compound; symmetry; theory; mean atomic volume [Å³ per atom]
monoclinic Hg2Cd4SeSTe4; C2, #5; r2SCAN; 32.6